Calculated properties

We ran transition-state theory on r2SCAN+rVV10 on tetrakis(dimethylamido)hafnium adsorbed on a full inhibitor layer of HCOOH (bound by HCOOH → CHO2* + ½ H2; 7.4 per nm²) on bare W(110) surface (lateral cell area: 1.48 nm²) (remark: not checked against measurements; with estimated vibrations) and found that its molecular desorption activation energy from the local Arrhenius slope at 250 °C is 1.29 eV, its log10 of the pre-exponential factor for molecular desorption in s⁻¹ at 250 °C is 23.7, its log10 of the rate constant for non-dissociative desorption in s⁻¹ at 150 °C is 8.2 and its log10 of the rate constant for non-dissociative desorption in s⁻¹ at 250 °C is 11.2.
We ran TASK on stage-1 LiC6 (remark: not checked against measurements) and found that its ρ₀λ product along a (constant mean free path approximation) is 9.08 ×10⁻¹⁶ Ω m², its product of bulk resistivity and electron mean free path for current along c, with constant mean free path is 50.3 ×10⁻¹⁶ Ω m² and its direction-averaged ρ₀λ product (constant mean free path approximation) is 12.5 ×10⁻¹⁶ Ω m².
We ran CCSD(T)//PBE0-D3(BJ) on the gas-phase reaction SnH3F → SnH3 + F and found that its reaction enthalpy for bond cleavage at 298 K is 487.9 kJ mol⁻¹.
We ran r2SCAN+rVV10 on a surface O atom (bonded to H and Ga, and to In of the adsorbate; donating an H bond to O; 1.9 Å below the adsorbate-free surface's top heavy atom; one of 2 alike) beside intact adsorbed InCl3 on amorphous InGaZnO4 surface at a coverage of 6.9 OH per nm² (areal coverage of 0.86 per square nanometer) (remark: one small patch, and a learned potential made the glass; the surface is metastable, as it has a lower form; partly dissociated, with a bond stretched by over 18%; a bond of the surface opens) and found that its O–H bond length is 0.99 Å, its O–Ga bond length is 2.27 Å, its O–In bond length to the adsorbate is 2.07 Å and its H···acceptor distance of the hydrogen bond donated to O is 1.76 Å.